Simulation summary

## Sr2MnSbO6 (I4/m)
r2SCAN results
crystallographic density Dx: 5.97 g cm⁻³
energy above the convex hull of competing phases: -7 meV atom⁻¹
cohesive energy Ec: 5.10 eV atom⁻¹

## intermetallic ScCd3 (P6_3/mmc, No. 194)
r2SCAN results
crystallographic density Dx: 7.52 g cm⁻³
energy above the convex hull of competing phases: -25 meV atom⁻¹
electronic DOS g(EF): 0.55 per eV per atom

## hollandite-type KTi4O8
r2SCAN results
crystallographic density Dx: 3.91 g cm⁻³
energy above the convex hull of competing phases: 3 meV atom⁻¹
cohesive energy Ec: 6.45 eV atom⁻¹
electronic DOS g(EF): 0.33 per eV per atom

## Ca4Al2Si2O11 (Cc)
r2SCAN results
crystallographic density Dx: 3.62 g cm⁻³
energy above the convex hull of competing phases: 35 meV atom⁻¹
cohesive energy Ec: 6.24 eV atom⁻¹